DFT results

Q: What does DFT-r2SCAN give for In substituting for W in wolframite-type MgWO4 (P2/c) (1 in 4)?
A: The total spin magnetic moment of the cell is 3 μB and the largest atomic spin magnetic moment is 0.796 μB.

Task: estimate the DFT-HSE06 result for Ga on the Al site (site 2 of 2) in scandium indium aluminum nitride Sc3InAl2N6 (No. 6) (1 in 8).
Answer: theoretical largest E_g near the Fermi energy 2.366 eV and theoretical electronic gap between occupied and empty levels 2.366 eV

Task: estimate the vdW-DF2 result for Ag on the Ni site (site 1 of 2) in hafnium zirconium nickel silicide Hf2ZrNi2Si3 (No. 12) (1 in 12).
Answer: DOS within ~0.4 eV of E_F 0.506 states/eV per atom

Q: What does DFT-r2SCAN give for the (010) facet of intermetallic TaPt2 (No. 71) (9.8 Å film)?
A: The work function Φ is 4.78 eV.